Simulation summary

Calculations on gaseous CoCp(vtms)⁺ (quartet, cation of: (cyclopentadienyl)(vinyltrimethylsilane)cobalt) with ωB97X-D3(BJ) (remark: a ground state's spin is unsure) yield a smallest cobalt–carbon internuclear separation (central atom to ligand) of 2.135 Å, a longest centre–ligand distance r_max(Co–C) of 2.327 Å and a Cp-Co-vtms angle of 143 degrees.